DFT results

| formula | space group | case | theory | remark | result |
|---|---|---|---|---|---|
| TiIr4Pt | F-43m | - | r2SCAN | without LO-TO splitting | top zone-centre optical mode 301 cm⁻¹ |
| MgCN2 | R-3m | -0.5% biaxial strain in the (11-20) plane | HSE06 | - | V/N 10.8 Å^3/atom |
| HfV3Pt4 intermetallic | I4mm, No. 107 | - | r2SCAN | - | ρ_calc 14.95 g/cm3; average nearest-neighbor distance 2.606 angstrom; unit cell dimension a 4.612 angstrom; lattice constant c 11.61 angstrom; mean bond length at the Hf site for 10-fold coordination 2.787 angstrom; mean bond length at the V site for 10-fold coordination 2.754 angstrom |
| Ba5P4 (barium phosphide) | Cmce, No. 64 | (001) biaxial strain, ε = +3% | r2SCAN | without LO-TO splitting | top zone-centre optical mode 362 cm⁻¹ |
| Sc3N2 (scandium nitride) | P-3m1, No. 164 | (0001) biaxial strain, ε = +0.5% | r2SCAN | - | V/N 14.3 Å^3/atom |
| Cu2GeSeTe2 | Cm | - | HSE12s+SOC | - | calculated bandgap 0.00 eV |
| TiV2Ru intermetallic | F-43m, No. 216 | - | r2SCAN | - | λep 0.522; mean free path le of conduction electrons at 300 K 4.278 nm |
| Ni2VPO7 | Cm, No. 8 | - | PBEsol+DMFT | - | max. long-lived d moment (PM state) 1.881 μB; maximum instantaneous local moment of a d shell 1.915 μB |
| Ga2AlN2P | Imm2, No. 44 | (100) biaxial strain, ε = +1% | HSE06 | - | unit cell dimension a 3.370 angstrom; length of lattice vector b 10.23 angstrom; lattice constant c 4.837 angstrom; ρ_calc 4.489 g/cm3; average nearest-neighbor distance 2.001 angstrom; minimum first-shell distance around Ga 1.978 angstrom |
| Cr4PtGaS8 (chromium platinum gallium sulfide) | F-43m, No. 216 | - | PET-OMat-S (machine-learned potential) | - | V/N 17.9 Å^3/atom |
| LaPtIn3 intermetallic | I4mm, No. 107 | (001) biaxial strain, ε = -1% | PBEsol | - | lowest optical phonon frequency at Γ (imaginary shown as negative) 37.47 cm⁻¹ |
| Mn3Pt | P63/mmc | - | r2SCAN | doubtful: a missing or small moment may come from starting with too little spin, or none; without LO-TO splitting | top zone-centre optical mode 322 cm⁻¹ |
| TaRu4Al3 intermetallic | Pmmm, No. 47 | - | SevenNet-0 (machine-learned potential) | without LO-TO splitting | top zone-centre optical mode 336 cm⁻¹ |
| Ga5P2As3 | I-4m2, No. 119 | - | vdW-DF2 | - | V/N 24.4 Å^3/atom |
| CaCu2Zn3 intermetallic | P6/mmm, No. 191 | - | vdW-DF2 | - | V/N 17.9 Å^3/atom |
| PbZnSnTe3 | Imm2 | on the lattice of PbCdSnTe3 | PBEsol | without LO-TO splitting | top zone-centre optical mode 116 cm⁻¹ |
| AgIr2Cu | P4/mmm | - | HSEsol | - | V/N 14.0 Å^3/atom |
| RuPt7 | Fm-3m | - | TM | - | ΔHf 0.03 eV atom⁻¹ |
| CaPdAuZn | R3m | - | r2SCAN | - | density of states N(E) averaged over approximately EF ± 0.2 eV 0.340 states/eV per atom; Fermi-surface average of vF 8.331 10⁵ m/s; isotropically averaged Drude plasma energy 5.905 eV; unscreened plasma energy in the basal plane 6.512 eV; c-axis unscreened plasma energy 4.449 eV; directionally averaged resistivity–mean free path product 12.96 10⁻¹⁶ Ω m² |
| SrCaGe2TeS3 | Pm, No. 6 | - | LC-ωPBE | - | calculated Eg (direct) 5.850 eV |
| CdBeSSe | Pmn2_1, No. 31 | (001) biaxial strain, ε = +1.6% | PBEsol+D3(BJ) | - | calculated Eg (direct) 1.815 eV |
| Y2ZnAl6 | C2/m | - | HISS | - | calculated bandgap 0.00 eV |
| Rb2NaIrO6 | Fm-3m | - | evGW0@PBEsol | - | strong-absorption onset (α = 10 μm⁻¹) 2.667 eV; R at 589 nm 26.36 %; 589 nm refractive index 3.109; extinction coefficient κ (λ = 589 nm) 0.059; 193 nm refractive index 1.459; extinction coefficient κ (λ = 193 nm) 0.001 |
| YSbV2O8 | I-4m2, No. 119 | - | LDA | - | V/N 13.0 Å^3/atom |